- Al3PAs2 (I-4m2), 2 GPa: DFT (PBEsol) (remark: doubtful: two programs disagree under PBEsol) phonon thermal conductivity along the c-axis at 300 K 37.56 W/mK
- CdZnSi2SbP3 (P1): SevenNet-l3i5 (machine-learned potential) ΔEf -0.17 eV per atom
- SrAg2GaSn (I4mm): vdW-DF-cx average DOS within approximately ±0.2 eV of the Fermi level 0.428 states/eV per atom
- Bi4SeS3Te2 (Pm): OFR2 harmonic average of the effective mass of holes over crystal directions 0.864 mₑ